Simulation summary

## C (space group Fd-3m), ordered alloy with tin at a site fraction x = 1/16 on the carbon sublattice, F-43m C15Sn cell, zero net charge, [111] tensile loading, transverse and shear stresses relaxed
r2SCAN results
remark: not checked against measurements; the pure host may fail in another way; earlier instabilities weren't tested
relative change in theoretical tensile strength σth vs. the pure host: -81.0 %

## AlN (space group P6_3mc), ordered alloy with beryllium at a site fraction x = 1/8 on the aluminum sublattice, wurtzite, charge-neutral Al7BeN8 supercell, space group P3m1, uniaxial tension along [0001], other stress components relaxed
PBEsol results
remark: not checked against measurements; earlier instabilities weren't tested
relative change in theoretical tensile strength σth vs. the pure host: -22.3 %

## Si (space group Fd-3m), ordered alloy with carbon at a site fraction x = 1/32 on the silicon sublattice, I-43m Si31C cell, zero net charge, [111] tensile loading, transverse and shear stresses relaxed
PBEsol results
remark: not checked against measurements; earlier instabilities weren't tested
relative change in theoretical tensile strength σth vs. the pure host: -4.5 %